In-Ga-Zn oxide (amorphous, 2:1:3 metal atomic ratio), nearest metal to an H on metal at an O vacancy holding one H (charge -1; with two electrons trapped on metals)
functional: r2SCAN
remark: such values missed their lab check, which had only other elements; a learned potential made the glass; most sites may ionize in a larger cell; some sites aren't minima in HSE06; some sites include a lasting rearrangement of the glass; most sites are probably less stable than at charge +1
size of the quadrupole coupling C_Q of ¹¹⁵In (mean over 8 sites where that is In): 243 MHz
size of the quadrupole coupling C_Q of ¹¹⁵In (lowest of 8 sites where that is In): 149 MHz
size of the quadrupole coupling C_Q of ¹¹⁵In (highest of 8 sites where that is In): 335 MHz
scatter (1σ) of the size of the quadrupole coupling C_Q of ¹¹⁵In (over 8 sites where that is In): 82 MHz
size of the quadrupole coupling C_Q of ¹¹⁵In (mean over the 3 sites where it's bonded to 4 O and 1 H): 247 MHz
size of the quadrupole coupling C_Q of ¹¹⁵In (mean over the 5 sites where it's bonded to 5 O and 1 H): 241 MHz

amorphous In-Ga-Zn oxide (In:Ga:Zn = 2:1:1), metal with a share of the trapped electrons at an O vacancy (charge 0)
functional: HSE06 on r2SCAN geometries
remark: such values missed their lab check, which had only other elements; a learned potential made the glass; some sites may ionize in a larger cell; some sites include a lasting rearrangement of the glass
size of the quadrupole coupling C_Q of ¹¹⁵In (mean over the 10 sites where it's bonded to 5 O): 233 MHz

amorphous In-Zn mixed oxide with a molar In-to-Zn ratio of 5:1, metal atom (of those within 4 Å) whose 1s level changes most at an O vacancy (charge +2)
functional: HSE06 on r2SCAN geometries
remark: such values missed their lab check, which had only other elements; a learned potential made the glass; some sites aren't minima in HSE06; some sites include a lasting rearrangement of the glass
size of the quadrupole coupling C_Q of ¹¹⁵In (mean over the 4 sites where it's bonded to 6 O): 237 MHz

amorphous In-Ga oxide (In:Ga = 2:1), metal with a share of the trapped electrons at an O vacancy (charge 0)
functional: LAK on r2SCAN geometries
remark: such values missed their lab check, which had only other elements; a learned potential made the glass; some sites may ionize in a larger cell; some sites aren't minima in HSE06; some sites include a lasting rearrangement of the glass
size of the quadrupole coupling C_Q of ¹¹⁵In (mean over the 19 sites where it's bonded to 5 O): 186 MHz

amorphous In-Zn mixed oxide with a molar In-to-Zn ratio of 2:1, nearest metal to an H on metal at an O vacancy holding one H (charge +1)
functional: r2SCAN
remark: such values missed their lab check, which had only other elements; a learned potential made the glass; some sites aren't minima in HSE06; some sites include a lasting rearrangement of the glass
size of the quadrupole coupling C_Q of ¹¹⁵In (mean over 17 sites where that is In): 203 MHz
size of the quadrupole coupling C_Q of ¹¹⁵In (lowest of 17 sites where that is In): 117 MHz
size of the quadrupole coupling C_Q of ¹¹⁵In (highest of 17 sites where that is In): 352 MHz
scatter (1σ) of the size of the quadrupole coupling C_Q of ¹¹⁵In (over 17 sites where that is In): 58 MHz
size of the quadrupole coupling C_Q of ¹¹⁵In (mean over the 12 sites where it's bonded to 4 O and 1 H): 194 MHz
size of the quadrupole coupling C_Q of ¹¹⁵In (mean over the 5 sites where it's bonded to 5 O and 1 H): 224 MHz